Calculated properties

| Compound | Space group | Case | Theory | Nearest-neighbour Cu–Te distance, charge state +1 [Å] | Nearest-neighbour Cu–Cd distance, charge state -1 [Å] |
|---|---|---|---|---|---|
| cubic Cd1 Mg3 Te4 | P-43m | copper interstitial defect (Cu_{i}), alloy with an ordered atomic arrangement | hybrid DFT (HSE06) | 2.72 | 2.52 |